Simulation summary

* Fm-3m Ca(110) on Aea2 Si2CN4(100): r2SCAN+rVV10 shortest distance across the interface 2.30 Å, interfacial dipole shift -0.607 eV